When Eu2(CN2)Br2 in C2/m is calculated with r²SCAN shifted to the HSE06 gap, the threshold energy for direct absorption of 1 per micrometer is 3.28 eV, the computed absorption onset relative to the band gap is 0.20 eV, the threshold energy for direct absorption of 10 per micrometer is 3.36 eV, the coefficient of direct absorption for 589 nm light is 0.00 per μm and the maximum theoretical PV efficiency for a 0.5-micrometer-thick absorber (direct absorption only) is 2.3 %. We ran r²SCAN+rVV10 shifted to the HSE06 gap on C18H12Cl2N2O in P-1 and found that its threshold energy for direct absorption of 1 per micrometer is 3.15 eV, its computed absorption onset relative to the band gap is 0.06 eV, its threshold energy for direct absorption of 10 per micrometer is 3.17 eV, its coefficient of direct absorption for 589 nm light is 0.00 per μm and its maximum theoretical PV efficiency for a 0.5-micrometer-thick absorber (direct absorption only) is 3.1 %. When NaLaIn2Br6 in R3 is calculated with r²SCAN+rVV10 shifted to the HSE06 gap, the threshold energy for direct absorption of 1 per micrometer is 4.09 eV, the computed absorption onset relative to the band gap is 0.03 eV, the threshold energy for direct absorption of 10 per micrometer is 4.27 eV, the coefficient of direct absorption for 589 nm light is 0.00 per μm and the maximum theoretical PV efficiency for a 0.5-micrometer-thick absorber (direct absorption only) is 0.0 %. We ran r²SCAN shifted to the HSE06 gap on Sr3B6O11F2 in P21 and found that its threshold energy for direct absorption of 1 per micrometer is 8.14 eV, its computed absorption onset relative to the band gap is 0.90 eV, its threshold energy for direct absorption of 10 per micrometer is 8.83 eV, its coefficient of direct absorption for 589 nm light is 0.00 per μm and its maximum theoretical PV efficiency for a 0.5-micrometer-thick absorber (direct absorption only) is 0.0 %.